First-principles data

Within r2SCAN+rVV10, antipolar orthorhombic (Pbca) HfO2 with Ce on 6.25% of the cation sites (clamped to the polar phase's (111) plane at -2% biaxial strain, in its own lowest orientation, one quasi-random Hf30Ce2O64 cell) (remark: not checked against measurements) is found to have a calculated E_gap (counting any defect levels) of 2.64 eV.

the perovskite modification of CaTiO₃ ((111) film at +2% biaxial strain, space group Pc) was studied in DFT-LDA (remark: not checked against measurements), where its calculated E_gap equals 2.39 eV.

Within HSE06 on r2SCAN+rVV10 geometries, cation-deficient wurtzite AlN with 2.08% of cation sites vacant to compensate Hf on 6.25% of cation sites ((0001) film at -2% biaxial strain, one quasi-random Al44Hf3N48 cell) (remark: this method missed its lab check) is found to have a calculated E_gap (counting any defect levels) of 3.96 eV.

Within r2SCAN meta-GGA, monoclinic (P21/c) Hf0.5Zr0.5O2 with Si on 6.25% of the cation sites (clamped to the polar phase's (111) plane at -3% biaxial strain, in its own lowest orientation, one quasi-random Hf15Zr15Si2O64 cell) (remark: not checked against measurements; the monoclinic phase is strongly distorted) is found to have a calculated E_gap (counting any defect levels) of 4.54 eV.

Within HSE06 on r2SCAN+rVV10 geometries, Pca2₁ ZrO₂ with 3.12% Ba on cation sites, compensated by vacancies on 1.56% of O sites ((111) film at -2% biaxial strain, one quasi-random Zr31BaO63 cell, lowest unconstrained path found for polarization reversal in 32 formula units) is found to have a calculated E_gap (at the transition state) of 5.28 eV.

Within r2SCAN meta-GGA, w-GaN:Sc with Sc at 41.7% of cation sites ((0001) film at +2% biaxial strain, one quasi-random Ga28Sc20N48 cell) (remark: the same calculation in HSE06 missed its lab check) is found to have a calculated E_gap (counting any defect levels) of 2.72 eV.

perovskite BaTiO3 ((001) film clamped to the lattice of SrMoO3, space group Cm) was studied in G0W0@PBEsol on r2SCAN+rVV10 geometries (remark: not checked against measurements), where its calculated E_gap equals 3.97 eV.

Within DD-PBE0 on r2SCAN+rVV10 geometries, a (100) superlattice of rutile TiO2 and ZrO2 (1 and 1 cation planes in turn, stress-free, space group Cmc21) (remark: not checked against measurements) is found to have a calculated E_gap of 4.20 eV.

h-BN-like AlN with 16.7% Sc substitution on the cation sublattice, layers constrained to be planar (clamped to the wurtzite phase's (0001) plane at -3% biaxial strain, one quasi-random Al40Sc8N48 cell) was studied in HSE06 on r2SCAN+rVV10 geometries (remark: this method missed its lab check), where its calculated E_gap (counting any defect levels) equals 3.38 eV.

Within HSE06 on r2SCAN+rVV10 geometries, w-GaN:B with B at 8.33% of cation sites ((0001) film at +3% biaxial strain, one quasi-random Ga44B4N48 cell, lowest unconstrained path found for polarization reversal in 48 formula units) is found to have a calculated E_gap (at the transition state) of 3.03 eV.

rock salt GaN with Ca on 33.3% of the cation sites and Ta on 16.7% of the cation sites (stress-free, one quasi-random Ga24Ca16Ta8N48 cell) was studied in r2SCAN+rVV10 (remark: the same calculation in HSE06 missed its lab check), where its calculated E_gap (counting any defect levels) equals 1.90 eV.

Within r2SCAN meta-GGA, zinc-blende GaN doped with 6.25% Ca on the cation sublattice and compensated by 2.08% vacancies on the N sublattice (stress-free, one quasi-random Ga45Ca3N47 cell) (remark: the same calculation in HSE06 missed its lab check) is found to have a calculated E_gap (counting any defect levels) of 0.62 eV.

Within HSE06 hybrid DFT, HfO₂ (monoclinic, P21/c) with an overall Al cation-site occupancy of 12.5%, a compensating O-site vacancy fraction of 3.12% and dopants filling in sequence consecutive cation planes parallel to the polar phase's ac plane (stress-free, Hf28Al4O62 cell) (remark: not checked against measurements) is found to have a calculated E_gap (counting any defect levels) of 5.79 eV.

polar orthorhombic (Pca21) ZrO2 ((001) film at +1% biaxial strain, uniform polarization reversal with the polar and spacer layers swapping roles) was studied in HSE06 on r2SCAN+rVV10 geometries, where its calculated E_gap (at the transition state) equals 5.84 eV.

Within HSE06 on r2SCAN+rVV10 geometries, centrosymmetric orthorhombic (Pbcn) HfO₂ with Ba dopants on 6.25% of the metal sites and dopant-compensating vacancies on 3.12% of the O sites (stress-free, one quasi-random Hf30Ba2O62 cell) (remark: not checked against measurements) is found to have a calculated E_gap (counting any defect levels) of 5.85 eV.

a periodic (110) heterostructure of alternating B1-phase SrO and BaO layers (3 and 1 cation planes in turn, stress-free, space group Pmmm) was studied in HSE06 on r2SCAN+rVV10 geometries (remark: not checked against measurements), where its calculated E_gap equals 4.01 eV.

wurtzite AlN co-doped with Mg (12.5% of cation sites) and Mo (4.17% of cation sites) (stress-free, one quasi-random Al40Mg6Mo2N48 cell) was studied in DFT (PBEsol) (remark: the same calculation in HSE06 missed its lab check), where its calculated E_gap (counting any defect levels) equals 0.90 eV.

Within r2SCAN+rVV10, Mg-doped tetragonal (P42/nmc) HfO₂ with Mg on 3.12% of cation sites and compensating vacancies on 1.56% of O sites (clamped to the polar phase's (111) plane at 0% biaxial strain, in its own lowest orientation, one quasi-random Hf31MgO63 cell) (remark: not checked against measurements; the tetragonal cell is distorted, and is tetragonal only on average) is found to have a calculated E_gap (counting any defect levels) of 4.84 eV.

Within DFT-LDA, Sr-doped monoclinic ZrO₂ (P21/c) with Sr on 3.12% of cation sites and charge-compensating vacancies on 1.56% of O sites (clamped to the polar phase's (001) plane at -3% biaxial strain, in its own lowest orientation, one quasi-random Zr31SrO63 cell) (remark: not checked against measurements) is found to have a calculated E_gap (counting any defect levels) of 3.68 eV.

Within r2SCAN+rVV10, wurtzite Al0.75Sc0.25N with La on 16.7% of the cation sites ((0001) film at +2% biaxial strain, one quasi-random Al28Sc12La8N48 cell) (remark: the same calculation in HSE06 missed its lab check) is found to have a calculated E_gap (counting any defect levels) of 2.51 eV.

Pca2₁ Hf₀.₇₅Zr₀.₂₅O₂ with 12.5% La on cation sites, compensated by vacancies on 3.12% of O sites (stress-free, one quasi-random Hf21Zr7La4O62 cell) was studied in r2SCAN meta-GGA (remark: not checked against measurements), where its calculated E_gap (counting any defect levels) equals 4.43 eV.

monoclinic (P21/c) Hf0.5Zr0.5O2 with Ti on 6.25% of the cation sites (clamped to the polar phase's (111) plane at 0% biaxial strain, in its own lowest orientation, one quasi-random Hf15Zr15Ti2O64 cell) was studied in HSE06 on r2SCAN+rVV10 geometries (remark: not checked against measurements; the monoclinic phase is strongly distorted), where its calculated E_gap (counting any defect levels) equals 5.00 eV.

Within DFT-LDA, Ce-substituted HfO₂ (monoclinic, P21/c) with a Ce cation fraction of 12.5% (clamped to the polar phase's (001) plane at +2% biaxial strain, in its own lowest orientation, one quasi-random Hf28Ce4O64 cell) (remark: not checked against measurements) is found to have a calculated E_gap (counting any defect levels) of 2.14 eV.

antipolar Pbca-Hf₀.₅Zr₀.₅O₂ with 3.12% of the host cations replaced by magnesium and 1.56% of the oxygen sites left vacant to compensate (clamped to the polar phase's (111) plane at -2% biaxial strain, in its own lowest orientation, one quasi-random Zr16Hf15MgO63 cell) was studied in HSE06 on r2SCAN+rVV10 geometries (remark: not checked against measurements), where its calculated E_gap (counting any defect levels) equals 5.50 eV.

Within DFT-LDA, rock-salt Al₀.₈₃Sc₀.₁₇N doped with 16.7 at.% Y (cation basis) (stress-free, one quasi-random Al32Sc8Y8N48 cell) (remark: the same calculation in HSE06 missed its lab check) is found to have a calculated E_gap (counting any defect levels) of 1.03 eV.

the antipolar Pbca phase of Hf₀.₅Zr₀.₅O₂ with Lu and Ta substituted on 12.5% and 12.5% of the cation sites, respectively (stress-free, one quasi-random Hf12Zr12Lu4Ta4O64 cell) was studied in DFT (PBEsol) (remark: not checked against measurements), where its calculated E_gap (counting any defect levels) equals 3.44 eV.

Within r2SCAN+rVV10, (Al, Ta)-codoped t-Hf₀.₅Zr₀.₅O₂ (P42/nmc) with dopants on 6.25% and 6.25% of cation sites, respectively (clamped to the polar phase's (001) plane at +2% biaxial strain, in its own lowest orientation, one quasi-random Hf14Zr14Al2Ta2O64 cell) (remark: not checked against measurements; the tetragonal cell is distorted, and is tetragonal only on average) is found to have a calculated E_gap (counting any defect levels) of 4.43 eV.

Within HSE06 on r2SCAN+rVV10 geometries, a heterobilayer with WS₂ on top of polar CuInP₂S₆ (2×2 on 1×1 cells, the polar layer strained to fit, the polar layer's dipole towards WS2, which lies on its side with the Cu) (remark: not checked against measurements) is found to have a calculated E_gap of 1.86 eV.

HfO₂ in space group Pca2₁ (No. 29) ((101) film at +1% biaxial strain) was studied in DFT (PBEsol) (remark: not checked against measurements), where its calculated E_gap equals 4.34 eV.

the tetragonal P42/nmc phase of ZrO₂ with 1.56% of the O sublattice left vacant without charge compensation (clamped to the polar phase's (001) plane at 0% biaxial strain, in its own lowest orientation, Zr32O63 cell) was studied in DFT-LDA (remark: not checked against measurements), where its calculated E_gap (counting any defect levels) equals 1.16 eV.

Within HSE06 on r2SCAN+rVV10 geometries, (La, Ta)-codoped t-ZrO₂ (P42/nmc) with dopants on 3.12% and 3.12% of cation sites, respectively (stress-free, one quasi-random Zr30LaTaO64 cell) (remark: not checked against measurements) is found to have a calculated E_gap (counting any defect levels) of 5.52 eV.

Pca2₁ ZrO₂ with 6.25% K on cation sites, compensated by vacancies on 4.69% of O sites (stress-free, one quasi-random Zr30K2O61 cell) was studied in r2SCAN+rVV10 (remark: not checked against measurements; a more distorted form of the stress-free polar phase is lower), where its calculated E_gap (counting any defect levels) equals 3.91 eV.